Computed values

Compound; Functional; Remark; Result
the gas-phase dissociative electron attachment e⁻ + Se(NH2)(OiPr) → Se(NH2) + OiPr⁻; PBE0-D3(BJ)//ωB97X-D3(BJ); not checked against measurements; thermochemical threshold at 0 K 0.54 eV
the gas-phase insertion SnCl4 + SiCl2 → Sn(SiCl3)Cl3; ωB97X-D3(BJ); -; "entropy change from separated reactants to the transition state on the singlet potential energy surface at 298 K and 1 bar -162.4 J/(mol K); zero-point energy correction to the activation enthalpy from separated reactants (singlet pathway) 2.7 kJ mol⁻¹"